Calculated properties

Compound	Symmetry	Method	Result	observed
C6H14AgClN2O4	P2_1/m	r2SCAN+rVV10 shifted to the HSE06 gap	RI (long-wavelength limit) 1.66; high-frequency relative permittivity 2.75; refractive index n (λ = 589 nm) 1.67; optical anisotropy Δn in the long-wavelength limit 0.015; optical anisotropy Δn (589 nm) 0.017; Abbe's number 60	-
NbBiSrO6	P-31c	r2SCAN shifted to the HSE06 gap	RI (long-wavelength limit) 2.09; high-frequency relative permittivity 4.37; refractive index n (λ = 589 nm) 2.19; optical anisotropy Δn in the long-wavelength limit 0.221; optical anisotropy Δn (589 nm) 0.274; Abbe's number 14	-
KCN7 (potassium 5-azidotetrazolate)	P2_1/c	r2SCAN shifted to the HSE06 gap	RI (long-wavelength limit) 1.72; high-frequency relative permittivity 2.96; refractive index n (λ = 589 nm) 1.76; optical anisotropy Δn in the long-wavelength limit 0.595; optical anisotropy Δn (589 nm) 0.654; Abbe's number 26	-
BiLa3O6	R-3	r2SCAN shifted to the HSE06 gap with spin–orbit coupling	RI (long-wavelength limit) 2.11; high-frequency relative permittivity 4.46; refractive index n (λ = 589 nm) 2.19; optical anisotropy Δn in the long-wavelength limit 0.027; optical anisotropy Δn (589 nm) 0.035; Abbe's number 20	-
CuNi2P2O8	P2_1/c	r2SCAN+U shifted to the HSE06 gap	RI (long-wavelength limit) 1.76; high-frequency relative permittivity 3.09; refractive index n (λ = 589 nm) 1.79; optical anisotropy Δn in the long-wavelength limit 0.093; optical anisotropy Δn (589 nm) 0.108; Abbe's number 37	-
C12H19N3O5	C2	r2SCAN+rVV10 shifted to the HSE06 gap	RI (long-wavelength limit) 1.65; high-frequency relative permittivity 2.72; refractive index n (λ = 589 nm) 1.67; optical anisotropy Δn in the long-wavelength limit 0.223; optical anisotropy Δn (589 nm) 0.255; Abbe's number 34	-
RbPaP2O8	P-3	r2SCAN shifted to the HSE06 gap	RI (long-wavelength limit) 1.64; high-frequency relative permittivity 2.69; refractive index n (λ = 589 nm) 1.66; optical anisotropy Δn in the long-wavelength limit 0.026; optical anisotropy Δn (589 nm) 0.027; Abbe's number 37	-
C16H12N2O5Pb	C2/c	r2SCAN+rVV10 shifted to the HSE06 gap	RI (long-wavelength limit) 1.81; high-frequency relative permittivity 3.29; refractive index n (λ = 589 nm) 1.87; optical anisotropy Δn in the long-wavelength limit 0.395; optical anisotropy Δn (589 nm) 0.463; Abbe's number 18	-
C6H4N2O10Zn	C2/c	r2SCAN+rVV10 shifted to the HSE06 gap	RI (long-wavelength limit) 1.91; high-frequency relative permittivity 3.65; refractive index n (λ = 589 nm) 2.03; optical anisotropy Δn in the long-wavelength limit 0.517; optical anisotropy Δn (589 nm) 0.611; Abbe's number 8.4	-
AlNaFr2H6	Fm-3m	r2SCAN shifted to the HSE06 gap	RI (long-wavelength limit) 1.89; high-frequency relative permittivity 3.58; refractive index n (λ = 589 nm) 1.95; Abbe's number 22; direct optical absorption onset E_onset at 1 μm⁻¹ 4.28 eV; calculated offset of the absorption onset above the band gap 1.41 eV	-
hexagonal terbium(III) oxide	-	r2SCAN shifted to the HSE06 gap	RI (long-wavelength limit) 2.00; high-frequency relative permittivity 4.01; refractive index n (λ = 589 nm) 2.04; optical anisotropy Δn in the long-wavelength limit 0.038; optical anisotropy Δn (589 nm) 0.038; Abbe's number 43	Tb2O3 (Ia-3): refractive index = 1.964 (at 589 nm, only one index listed); Tb2O3 (cubic C-type, Ia-3): electronic permittivity = 4.5
Cs5IF4	C2/m	r2SCAN+rVV10 shifted to the HSE06 gap	RI (long-wavelength limit) 1.61; high-frequency relative permittivity 2.61; refractive index n (λ = 589 nm) 1.64; optical anisotropy Δn in the long-wavelength limit 0.029; optical anisotropy Δn (589 nm) 0.032; Abbe's number 42	-
ordered Sr3BiSb0.5P0.5	P2_1/c	r2SCAN shifted to the HSE06 gap with spin–orbit coupling	RI (long-wavelength limit) 2.97; high-frequency relative permittivity 8.85; refractive index n (λ = 589 nm) 3.56; optical anisotropy Δn in the long-wavelength limit 0.087; optical anisotropy Δn (589 nm) 0.151; direct optical absorption onset E_onset at 1 μm⁻¹ 1.12 eV	-
K4FrF5	C2/m	r2SCAN shifted to the HSE06 gap	RI (long-wavelength limit) 1.45; high-frequency relative permittivity 2.11; refractive index n (λ = 589 nm) 1.46; optical anisotropy Δn in the long-wavelength limit 0.007; optical anisotropy Δn (589 nm) 0.007; Abbe's number 84	-
ordered Ge0.5Si0.5	C2/m	r2SCAN shifted to the HSE06 gap	RI (long-wavelength limit) 3.55; high-frequency relative permittivity 12.6; refractive index n (λ = 589 nm) 4.43; optical anisotropy Δn in the long-wavelength limit 0.173; optical anisotropy Δn (589 nm) 0.772; direct optical absorption onset E_onset at 1 μm⁻¹ 1.86 eV	-
Rb2Po	Fm-3m	r2SCAN shifted to the HSE06 gap with spin–orbit coupling	RI (long-wavelength limit) 2.01; high-frequency relative permittivity 4.03; refractive index n (λ = 589 nm) 2.30; direct optical absorption onset E_onset at 1 μm⁻¹ 1.83 eV; calculated offset of the absorption onset above the band gap 0.19 eV; direct optical absorption onset E_onset at 10 μm⁻¹ 2.79 eV	-
ScTm3Na4Te8	R-3m	r2SCAN+rVV10 shifted to the HSE06 gap	RI (long-wavelength limit) 2.65; high-frequency relative permittivity 7.03; refractive index n (λ = 589 nm) 3.04; optical anisotropy Δn in the long-wavelength limit 0.198; optical anisotropy Δn (589 nm) 0.398; direct optical absorption onset E_onset at 1 μm⁻¹ 2.13 eV	-
C8H13NO7	P-1	r2SCAN+rVV10 shifted to the HSE06 gap	RI (long-wavelength limit) 1.63; high-frequency relative permittivity 2.65; refractive index n (λ = 589 nm) 1.65; optical anisotropy Δn in the long-wavelength limit 0.277; optical anisotropy Δn (589 nm) 0.304; Abbe's number 40	-
Rb2K2ZnSb2	R-3m	r2SCAN+rVV10 shifted to the HSE06 gap	RI (long-wavelength limit) 2.34; high-frequency relative permittivity 5.47; refractive index n (λ = 589 nm) 2.92; optical anisotropy Δn in the long-wavelength limit 0.547; optical anisotropy Δn (589 nm) 1.032; direct optical absorption onset E_onset at 1 μm⁻¹ 2.16 eV	-
SrZnF4	P21/c	r2SCAN shifted to the HSE06 gap	RI (long-wavelength limit) 1.48; high-frequency relative permittivity 2.18; refractive index n (λ = 589 nm) 1.48; optical anisotropy Δn in the long-wavelength limit 0.012; optical anisotropy Δn (589 nm) 0.013; Abbe's number 98	SrZnF4 (I41/a): refractive index = 1.455 (at 589 nm)
ZnIn2S4 (ZIS)	R3m	r2SCAN+rVV10 shifted to the HSE06 gap	RI (long-wavelength limit) 2.58; high-frequency relative permittivity 6.66; refractive index n (λ = 589 nm) 2.81; optical anisotropy Δn in the long-wavelength limit 0.181; optical anisotropy Δn (589 nm) 0.415; direct optical absorption onset E_onset at 1 μm⁻¹ 1.68 eV	ZnIn2S4 (layered): electronic permittivity = 6 (in the basal plane, 300 K, infrared)
Pb3SeS2	C2/c	r2SCAN+rVV10 shifted to the HSE06 gap	RI (long-wavelength limit) 3.83; high-frequency relative permittivity 14.7; refractive index n (λ = 589 nm) 4.79; optical anisotropy Δn in the long-wavelength limit 0.011; optical anisotropy Δn (589 nm) 0.009; direct optical absorption onset E_onset at 1 μm⁻¹ 0.95 eV	-
CrSr2SbO6	Fm-3m	r2SCAN+U shifted to the HSE06 gap	RI (long-wavelength limit) 1.95; high-frequency relative permittivity 3.80; refractive index n (λ = 589 nm) 1.98; Abbe's number 40; direct optical absorption onset E_onset at 1 μm⁻¹ 5.25 eV; calculated offset of the absorption onset above the band gap 2.06 eV	-
Nb2Ba5O10	Cmc2_1	r2SCAN shifted to the HSE06 gap	RI (long-wavelength limit) 2.00; high-frequency relative permittivity 4.01; refractive index n (λ = 589 nm) 2.05; optical anisotropy Δn in the long-wavelength limit 0.021; optical anisotropy Δn (589 nm) 0.023; Abbe's number 31	-